Computed values

With r2SCAN meta-GGA, we obtain for Ta4Si (space group #57) a net moment of 0.00 μB per atom.